DFT results

- PdHgKF6 in C2: r2SCAN volume per atom 18 Å³ per atom
- SnTaHf in I4/mmm, tin-119 Mössbauer spectra: r2SCAN Sn isomer shift relative to CaSnO3 or SnO2 1.56 mm/s, Mössbauer quadrupole splitting of tin 0.24 mm/s, Vzz(Sn) -2.84 ×10²¹ V/m², asymmetry parameter of the electric field gradient at Sn 0.00
- MoNaO3F in P21/m: r2SCAN volume per atom 13 Å³ per atom
- Sr2CuGa7 in P-4m2: r2SCAN average Bader volume per Sr atom 18.9 Å³, average Bader volume per Cu atom 18.1 Å³, average Bader volume per Ga atom 20.9 Å³
- Sc8As4S3 in C2/m: r2SCAN free-carrier plasma energy without interband screening 2.94 eV, minimum unscreened plasma energy over polarizations 2.80 eV, lowest plasmon energy 18.09 eV, solar absorptivity of the opaque material 57 %, daylight transmittance of a 10 nm film 49 %, hyperbolic bandwidth 0.00 eV
- Ni13Gd3B2 in P6/mmm: r2SCAN worst-axis ρ0λ 20.3 ×10⁻¹⁶ Ω m², charge-current spin polarization Pj -13 %
- Y2Rh3Ge5 in Ibam: r2SCAN volume per atom 18 Å³ per atom
- Na2PuHfS4 in P2/m: r2SCAN Hf–S nearest-neighbor distance 2.57 Å, Pu–S nearest-neighbor distance 2.78 Å, Na–S nearest-neighbor distance 2.80 Å
- Pb8Te in I4/mmm: r2SCAN real part of the dielectric constant at a wavelength of 633 nm -14, imaginary part of the dielectric constant at a wavelength of 633 nm 24
- Ga2Pd4MgY in P4/mmm: r2SCAN R at λ = 450 nm 39 %, R at λ = 550 nm 46 %, R at λ = 633 nm 47 %, R at λ = 650 nm 50 %
- Fe2HBr6 in P-1: r²SCAN+U+rVV10 hole effective mass mh* at 4° from [010] 19 m₀
- Al8Cu4Np in I4/mmm: r2SCAN total magnetic moment per atom 0.0 Bohr magnetons per atom
- Zn4PtIrSi2 in P-6m2: r2SCAN iridium 5d occupation number per atom 8.4, centroid of the occupied Ir 5d PDOS (EF = 0) -4.02 eV, platinum 5d occupation number per atom 9.1, centroid of the occupied Pt 5d PDOS (EF = 0) -5.24 eV, zinc 3d occupation number per atom 10, centroid of the occupied Zn 3d PDOS (EF = 0) -8.10 eV
- PbHCl3 in P-1: r²SCAN+SOC spin splitting of the valence band 0.00 meV, coefficient α of the SOC-induced valence-band spin splitting 0.00 eV Å, CB spin splitting 0.00 meV, conduction-band spin-splitting constant α 0.00 eV Å
- PtRh2Ni6La3 in R-3m: r2SCAN Vzz(Ni) 3.11 ×10²¹ V/m², asymmetry parameter of the electric field gradient at Ni 0.61, unsigned quadrupole coupling constant (QCC) of Ni 12.2 MHz, maximum nickel nuclear quadrupole resonance (NQR) frequency 6.46 MHz, Vzz(Rh) -5.17 ×10²¹ V/m², asymmetry parameter of the electric field gradient at Rh 0.00
- Sn2Al3IrLa3 in P-62m, tin-119 Mössbauer spectra: r2SCAN Sn isomer shift relative to CaSnO3 or SnO2 1.94 mm/s, Mössbauer quadrupole splitting of tin 1.73 mm/s, Vzz(Sn) -20.8 ×10²¹ V/m², asymmetry parameter of the electric field gradient at Sn 0.00